According to r2SCAN, Ba5SrS2Se4 [C2/m] has a cell volume per atom of 34.5 Å³/atom.

According to PBEsol, Zr2V3Ir [R-3m, rhombohedral] has a lowest q = 0 optical phonon frequency ν_opt (minus sign if imaginary) of 147.7 cm^-1.